{"compound": "freestanding (111)-oriented film of R3-phase HfO2 (5 cation layers thick)", "system": "indexed on a 5.1 × 5.1 × 5.1 Å cell, with 2 × (O replaced by NH) on each face per 44 Å² cell, faces named by its polarization as cut", "method": "r2SCAN+rVV10", "remark": "not checked against measurements; the film left that phase as it relaxed, and what it became depends on the search", "mean metal–NH distance for NH bonded to 3 metal atoms at the negative polar face [Å]": 2.31, "average QTAIM charge of NH with 3 cation neighbors at the surface with negative polarization charge [e]": -1.24, "average bond length of 3-fold coordinated O at the negative polar surface [Å]": 2.18, "mean net atomic charge from Bader analysis for oxygen bonded to 3 cations on the face at the negative end of the polarisation [e]": -1.35, "average bond length of 4-fold coordinated O at the negative polar surface [Å]": 2.19, "mean net atomic charge from Bader analysis for oxygen bonded to 4 cations on the face at the negative end of the polarisation [e]": -1.34}